DFT results

When MgZnTe2 (P3m1) is calculated with MACE-MPA-0 (machine-learned potential), the enthalpy of formation is -0.69 eV atom⁻¹.
When Si3C (P3m1) is calculated with PET-OMat-S (machine-learned potential), the enthalpy of formation is 0.27 eV atom⁻¹.